First-principles data

VZn3 (P63/mmc) by HSE06 hybrid DFT → DOS near EF (about ±0.2 eV) 0.237 states/eV per atom, spin polarization ratio near the Fermi energy -23.18 %, highest spin magnetic moment among all atomic sites 1.616 μ_B
Zr2CuAs4 (P-4m2), +1.5% biaxial strain in the (001) plane, other dimensions held by r2SCAN meta-GGA → DOS near EF (about ±0.2 eV) 0.216 states/eV per atom, strain energy per atom 7.050 meV/atom, avg. in-plane stress (+ = tension) 3.979 GPa
Zr2GaC (R-3m) by DFT (PBEsol) → DOS near EF (about ±0.2 eV) 0.347 states/eV per atom, mean Fermi velocity ⟨vF⟩ 5.054 10⁵ m/s, Hill-averaged shear modulus GH 82.90 GPa, polycrystalline Young's modulus (Hill) 206.6 GPa, C11 287.4 GPa, C12 68.35 GPa
bcc Ru by r²SCAN-L → DOS near EF (about ±0.2 eV) 2.062 states/eV per atom, mean Fermi velocity ⟨vF⟩ 3.510 10⁵ m/s, structural energy difference ΔE relative to the hcp phase 612.2 meV/atom
monoclinic TiTa4Mo (C2/m), +1.5% uniaxial deformation along [100] by r²SCAN+D3(BJ)-ATM+SOC → DOS near EF (about ±0.2 eV) 1.224 states/eV per atom, strain energy per atom 2.139 meV/atom, σ_uniaxial (tensile > 0) 2.602 GPa
tetragonal PdRh2 (I4/mmm) by PBEsol+SOC → DOS near EF (about ±0.2 eV) 1.770 states/eV per atom
cubic SrPd7 (Fm-3m), at the lattice parameters of CaPd7 by SG4 → DOS near EF (about ±0.2 eV) 1.346 states/eV per atom
PtIr2Cu3 (P-6m2), +2.25% biaxial strain in the (0001) plane by HSE06 hybrid DFT → DOS near EF (about ±0.2 eV) 0.651 states/eV per atom, avg. in-plane stress (+ = tension) 10.56 GPa
cubic NbPtCuAl (F-43m) by DFT (PBEsol) → DOS near EF (about ±0.2 eV) 0.603 states/eV per atom, mean Fermi velocity ⟨vF⟩ 4.057 10⁵ m/s, Hill-averaged shear modulus GH 33.55 GPa, polycrystalline Young's modulus (Hill) 95.17 GPa, C11 207.0 GPa, C12 188.6 GPa
tetragonal Zr2Al (I4/mcm) by optB86b-vdW → DOS near EF (about ±0.2 eV) 1.174 states/eV per atom
orthorhombic Sn2Si2CGe3 (Amm2), pressure: 2 GPa by DFT-LDA → DOS near EF (about ±0.2 eV) 0.141 states/eV per atom
tetragonal SrCo2Ge2 (I4/mmm) by HSE06 hybrid DFT → DOS near EF (about ±0.2 eV) 0.208 states/eV per atom